1. Sb4SSe2Te3, nanosheet: PBE (remark: doubtful) ionization potential (IP) 5.2 eV